DFT results

r²SCAN predicts that AlPO₄ in P1̄, triclinic has a bulk modulus of 33 GPa. In the lab, AlPO4 (berlinite, P3121) shows a bulk modulus of 29.3 GPa (single crystal, 298 K, adiabatic).